First-principles data

vanadium oxide (V₆O₁₃) (space group C2/m), (001) biaxial strain, ε_∥ = -1.5%, ε_⊥ = 0 by PBE -> density of states N(E) averaged over approximately E_F ± 0.4 eV 0.324 states/eV per atom, spin polarization near the Fermi level 58.25 %, largest atomic spin magnetic moment 0.693 Bohr magnetons, average in-plane stress (σ_xx + σ_yy)/2 (tensile > 0) -7.525 GPa
Ba₄ScSbTa₂O₁₂ (space group P4/mmm), uniaxial [110] strain of +2% by r2SCAN -> density of states N(E) averaged over approximately E_F ± 0.4 eV 0.126 states/eV per atom